Formula & System & Method & Shortest Be–O separation, defect charge +4 [Å] & Magnitude of the Be displacement from its lattice site for defect charge +4 [Å] & Shortest Be–O separation, defect charge +3 [Å] & Magnitude of the Be displacement from its lattice site for defect charge +3 [Å] & Shortest Be–O separation, defect charge +2 [Å] & Magnitude of the Be displacement from its lattice site for defect charge +2 [Å] \\
\hline
cubic CeO$_2$ & beryllium at the cerium position & DD-RSH-CAM & 1.56 & 1.09 & 1.60 & 1.06 & 1.63 & 0.98 \\